Simulation summary

Ga_Si near the SiO2/Si3N4 interface, site in the amorphous SiO2 film, 1.1 Å off interface 2, bonds to 1 nitrogen and 3 oxygen by HSE06 (remark: one site in one model; this method missed its lab check) → transition level above valence band of amorphous Si3N4 (0/-1) 0.12 eV, transition level below conduction band of amorphous Si3N4 (0/-1) 4.32 eV, transition level above valence band of amorphous SiO2 (0/-1) 2.46 eV, transition level below conduction band of amorphous SiO2 (0/-1) 5.02 eV